Relaxed structures from a DFT study of B on C's site next to Si on C's site in SiC (P63mc)

They can include metastable forms and reference structures, such as a clean host or a free molecule. Learned potentials proposed many of the starting structures, and made any amorphous part.

A periodic cell (BC198Si201, charge -1), relaxed in r2SCAN:
400
Lattice="15.3893 0 0 -7.6947 13.3275 0 0 0 20.1545" pbc="T T T"
Si -0.001 -0.001 0.002
Si 9.233 0 -0.001
Si -1.538 2.664 0.002
Si 1.539 2.665 0.002
Si 4.616 2.664 0.002
Si 0.002 5.334 0.001
Si 3.074 5.333 -0.001
Si -1.544 7.999 0.004
Si 1.538 7.999 0
Si 4.615 7.999 0
Si -3.076 10.658 0.004
Si -0.002 10.661 0
Si 3.076 10.663 -0.001
Si 6.152 10.666 -0.002
Si 9.233 10.657 0.005
Si -4.617 13.324 0.003
Si -1.54 13.322 -0.001
Si 4.617 13.324 -0.002
C -0.003 0.007 1.891
C 3.077 0.004 1.892
C 7.654 2.591 1.889
C 10.808 2.602 1.891
C -1.524 2.652 1.893
C 1.54 2.665 1.892
C 4.609 2.661 1.893
C -2.977 5.303 1.892
C 0.029 5.331 1.889
C 3.058 5.333 1.888
C 6.08 5.332 1.89
Si 9.229 5.351 1.88
B -4.581 8.042 1.889
C -1.505 7.995 1.893
C 1.547 7.999 1.889
C 4.602 7.999 1.891
C 7.615 8.069 1.891
C -6.171 10.696 1.894
C -3.052 10.706 1.89
C 0.003 10.662 1.89
C 3.074 10.662 1.889
C 6.137 10.686 1.887
C -1.545 13.315 1.888
C 1.539 13.324 1.891
C 4.624 13.31 1.887
Si 6.136 1.737 2.52
Si 12.332 1.74 2.519
Si 0.005 1.772 2.52
Si 3.074 1.774 2.52
Si 9.233 1.771 2.528
Si -1.486 4.433 2.52
Si 1.542 4.442 2.521
Si 4.574 4.445 2.519
Si -3.052 7.095 2.539
Si 0.012 7.112 2.518
Si 3.073 7.111 2.519
Si 6.139 7.116 2.527
Si -4.595 9.821 2.524
Si -1.543 9.772 2.517
Si 1.537 9.774 2.517
Si 4.612 9.777 2.518
Si 7.67 9.815 2.517
Si -6.161 12.448 2.519
Si -3.072 12.444 2.519
Si -0.002 12.435 2.518
Si 3.078 12.436 2.518
Si 6.155 12.442 2.52
Si 7.496 4.317 2.597
Si 10.983 4.333 2.603
Si 9.193 7.362 2.636
C 0.003 1.775 4.419
C 3.077 1.777 4.418
C 6.15 1.769 4.421
C 9.234 1.781 4.428
C 12.318 1.769 4.42
C -1.523 4.437 4.423
C 1.541 4.441 4.419
C 4.606 4.442 4.42
C 0.006 7.107 4.419
C 3.077 7.108 4.419
C 6.154 7.107 4.43
C -4.612 9.801 4.442
C -1.541 9.772 4.42
C 1.539 9.774 4.416
C 4.616 9.775 4.418
C 7.69 9.783 4.423
C -6.157 12.445 4.419
C -3.076 12.443 4.42
C 0 12.439 4.417
C 3.078 12.439 4.417
C 6.156 12.44 4.419
C 7.655 4.418 4.477
C 10.814 4.422 4.482
C -3.062 7.095 4.454
C 9.216 7.147 4.514
Si 0.001 0 5.04
Si 3.078 -0.001 5.039
Si 9.233 -0.001 5.04
Si -1.534 2.663 5.041
Si 1.54 2.665 5.04
Si 4.614 2.664 5.04
Si 0.006 5.332 5.043
Si 3.074 5.332 5.043
Si 9.23 5.334 5.029
Si -1.537 7.993 5.047
Si 1.539 7.997 5.04
Si 4.615 7.997 5.042
Si -6.153 10.668 5.044
Si -3.078 10.667 5.047
Si -0.003 10.66 5.038
Si 3.077 10.662 5.038
Si 6.155 10.665 5.042
Si -1.541 13.323 5.043
Si 4.619 13.324 5.043
Si 7.685 2.65 5.066
Si 10.783 2.653 5.066
Si -3.053 5.332 5.073
Si 6.138 5.332 5.064
Si -4.606 8.014 5.052
Si 7.681 8.013 5.078
C -0.001 0 6.932
C 3.078 0 6.931
C -1.538 2.664 6.933
C 1.539 2.666 6.931
C 4.616 2.665 6.931
C 7.694 2.656 6.949
C 10.774 2.655 6.95
C 0.003 5.332 6.934
C 3.077 5.333 6.933
C 6.147 5.335 6.948
C 9.233 5.327 6.932
C -4.608 8.003 6.948
C -1.532 8 6.94
C 1.54 7.998 6.932
C 4.613 7.999 6.934
C -6.159 10.666 6.937
C -3.072 10.665 6.939
C 0.001 10.663 6.931
C 3.077 10.663 6.93
C 6.152 10.664 6.934
C -1.538 13.326 6.934
C 1.539 13.325 6.933
C 4.616 13.326 6.933
C -3.067 5.33 6.956
C 7.682 8.006 6.959
Si 1.539 0.888 7.559
Si 4.617 0.887 7.56
Si 7.695 0.883 7.568
Si 10.772 0.883 7.568
Si 13.85 0.888 7.56
Si 0.001 3.555 7.56
Si 3.077 3.555 7.56
Si 6.154 3.553 7.565
Si 9.234 3.553 7.565
Si 12.314 3.552 7.569
Si -1.534 6.224 7.57
Si 1.539 6.222 7.561
Si 4.612 6.224 7.568
Si 7.695 6.221 7.564
Si 10.774 6.222 7.562
Si -3.073 8.888 7.568
Si 0.002 8.887 7.563
Si 3.076 8.887 7.56
Si 6.148 8.89 7.573
Si 9.235 8.888 7.565
Si 1.538 11.549 7.559
Si -4.616 11.55 7.561
Si -1.537 11.55 7.563
Si 4.615 11.551 7.561
Si 7.693 11.551 7.562
C 1.539 0.889 9.455
C 4.617 0.888 9.456
C 7.695 0.885 9.461
C 10.772 0.884 9.462
C 13.85 0.888 9.456
C 0 3.554 9.456
C 3.077 3.555 9.456
C 6.154 3.553 9.459
C 9.234 3.553 9.46
C 12.313 3.552 9.462
C -1.535 6.222 9.463
C 1.539 6.221 9.457
C 4.614 6.222 9.461
C 7.694 6.22 9.459
C 10.773 6.219 9.458
C -3.074 8.887 9.462
C 0.003 8.887 9.459
C 3.077 8.887 9.457
C 6.15 8.888 9.465
C 9.233 8.887 9.46
C 1.539 11.55 9.456
C -4.616 11.552 9.457
C -1.536 11.551 9.459
C 4.615 11.551 9.457
C 7.692 11.552 9.458
Si -0.001 0 10.078
Si 3.078 0 10.077
Si 6.156 -0.001 10.079
Si -1.538 2.664 10.078
Si 1.539 2.666 10.077
Si 4.616 2.665 10.077
Si 7.695 2.664 10.078
Si 10.773 2.663 10.079
Si -3.077 5.332 10.077
Si 0.002 5.332 10.079
Si 3.076 5.332 10.079
Si 6.154 5.332 10.077
Si 9.234 5.331 10.077
Si -4.616 7.998 10.077
Si -1.536 7.999 10.081
Si 1.539 7.998 10.079
Si 4.613 7.999 10.082
Si 7.693 7.998 10.077
Si -6.156 10.664 10.077
Si -3.076 10.663 10.079
Si 0.001 10.663 10.08
Si 3.077 10.662 10.079
Si 6.153 10.664 10.081
Si 1.539 13.325 10.081
Si 4.617 13.326 10.08
C 0 0.001 11.966
C 3.078 0.001 11.966
C 6.155 0 11.967
C 12.312 -0.001 11.967
C -1.537 2.664 11.965
C 1.539 2.666 11.966
C 4.615 2.665 11.965
C 7.694 2.664 11.965
C 10.773 2.664 11.966
C -3.076 5.331 11.964
C 0.002 5.331 11.966
C 3.076 5.331 11.967
C 6.153 5.331 11.964
C 9.233 5.331 11.963
C -4.616 7.998 11.964
C -1.537 7.998 11.968
C 1.539 7.997 11.968
C 4.614 7.998 11.968
C 7.693 7.998 11.964
C -6.156 10.665 11.964
C -3.077 10.664 11.966
C 0.001 10.663 11.968
C 3.077 10.662 11.968
C 6.154 10.664 11.968
C 1.539 13.326 11.969
Si 0.001 1.777 12.597
Si 3.077 1.777 12.597
Si 6.153 1.776 12.594
Si 9.233 1.776 12.595
Si 12.314 1.776 12.594
Si -1.536 4.441 12.592
Si 1.539 4.442 12.598
Si 4.614 4.441 12.593
Si 7.693 4.442 12.591
Si 10.773 4.442 12.591
Si -3.077 7.109 12.592
Si 0.001 7.108 12.597
Si 3.077 7.108 12.598
Si 6.154 7.109 12.593
Si 9.233 7.109 12.59
Si -4.617 9.777 12.592
Si -1.539 9.775 12.597
Si 1.539 9.774 12.599
Si 4.616 9.775 12.598
Si 7.694 9.777 12.593
Si -6.156 12.441 12.596
Si -3.079 12.44 12.597
Si -0.001 12.439 12.598
Si 3.078 12.439 12.598
Si 6.156 12.44 12.598
C 0.001 1.777 14.491
C 3.077 1.777 14.492
C 6.151 1.775 14.485
C 9.233 1.776 14.487
C 12.316 1.775 14.485
C -1.533 4.439 14.482
C 1.539 4.441 14.491
C 4.612 4.44 14.485
C 7.691 4.441 14.481
C 10.774 4.442 14.482
C -3.076 7.109 14.483
C 0.002 7.107 14.489
C 3.077 7.108 14.492
C 6.153 7.108 14.484
C 9.233 7.11 14.48
C -4.617 9.78 14.481
C -1.539 9.775 14.49
C 1.539 9.774 14.492
C 4.616 9.774 14.492
C 7.694 9.779 14.483
C -6.156 12.443 14.489
C -3.079 12.442 14.489
C -0.001 12.439 14.492
C 3.078 12.439 14.492
C 6.156 12.44 14.492
Si 0.001 0.001 15.116
Si 3.077 0.001 15.116
Si 6.154 0 15.114
Si 9.233 0 15.114
Si 12.313 0 15.115
Si -1.537 2.665 15.113
Si 1.539 2.665 15.117
Si 4.615 2.665 15.114
Si 7.689 2.663 15.102
Si 10.777 2.663 15.102
Si -3.07 5.328 15.098
Si 0.001 5.33 15.114
Si 3.077 5.33 15.115
Si 6.15 5.328 15.101
Si 9.231 5.331 15.1
Si -4.617 8.004 15.1
Si -1.538 7.996 15.111
Si 1.538 7.996 15.116
Si 4.616 7.997 15.114
Si 7.693 8.002 15.098
Si -6.155 10.666 15.11
Si -3.079 10.665 15.111
Si -0.001 10.662 15.116
Si 3.077 10.662 15.116
Si 6.156 10.664 15.114
C 0 0.001 17.004
C 3.077 0.001 17.004
C 6.154 0 17.001
C 9.233 0 17.001
C 12.313 0 17.002
C -1.537 2.665 17.001
C 1.539 2.665 17.005
C 4.615 2.665 17.003
C 7.684 2.658 16.982
C 10.782 2.659 16.982
C -3.062 5.324 16.972
C 0.002 5.33 17.001
C 3.076 5.33 17.002
C 6.143 5.326 16.982
C 9.23 5.33 16.983
C -4.616 8.01 16.974
C -1.536 7.995 16.993
C 1.539 7.997 17.003
C 4.615 7.997 17
C 7.689 8.008 16.974
C -6.156 10.668 16.994
C -3.078 10.668 16.994
C 0 10.662 17.002
C 3.077 10.662 17.003
C 6.155 10.665 17.001
Si 1.539 0.888 17.638
Si 4.616 0.888 17.636
Si 7.692 0.886 17.631
Si 10.774 0.887 17.632
Si 13.851 0.889 17.635
Si 9.233 3.529 17.589
Si 0 3.554 17.636
Si 3.077 3.554 17.636
Si 6.155 3.554 17.628
Si 12.313 3.555 17.627
Si -1.537 6.221 17.631
Si 1.538 6.22 17.634
Si 4.613 6.22 17.632
Si 7.671 6.236 17.587
Si 10.797 6.228 17.576
Si -3.072 8.891 17.624
Si -0.001 8.884 17.636
Si 3.077 8.885 17.635
Si 6.154 8.888 17.631
Si 9.228 8.889 17.619
Si -4.617 11.549 17.636
Si -1.541 11.55 17.634
Si 1.538 11.55 17.636
Si 4.616 11.551 17.634
Si 7.695 11.551 17.636
C 10.814 6.227 19.428
C 1.539 0.889 19.532
C 4.616 0.888 19.531
C 7.692 0.884 19.525
C 10.774 0.885 19.527
C 13.85 0.888 19.529
C 9.232 3.51 19.463
C 0.001 3.554 19.531
C 3.077 3.554 19.531
C 6.155 3.554 19.527
C 12.314 3.552 19.525
C -1.534 6.22 19.526
C 1.539 6.221 19.527
C 4.611 6.22 19.527
C 7.655 6.244 19.459
C -3.063 8.896 19.5
C 0.002 8.885 19.529
C 3.076 8.886 19.529
C 6.148 8.891 19.525
C 9.219 8.893 19.497
C -4.617 11.55 19.53
C -1.538 11.552 19.525
C 1.538 11.551 19.53
C 4.614 11.551 19.526
C 7.693 11.553 19.529
Si 9.241 5.338 19.883
Si 7.691 2.66 20.149
Si 10.777 2.663 20.149
Si 6.152 5.333 20.149
Si -4.617 8 20.128
Si -3.075 5.333 20.152
Si 7.694 8.009 20.151
